Computed values

- TiNbO4 (I41md), (110) surface, 9.4 Å film: HSE06 hybrid DFT calculated bandgap 0.93 eV
- Sc2TiN3 (No. 139): DFT-LDA average DOS within approximately ±0.4 eV of the Fermi level 0.233 states/eV per atom
- Ir7In (Fm-3m): LAK average DOS within approximately ±0.4 eV of the Fermi level 0.727 states/eV per atom
- Hf3Te2 (No. 139): r2SCAN+D3(BJ) average DOS within approximately ±0.2 eV of the Fermi level 0.435 states/eV per atom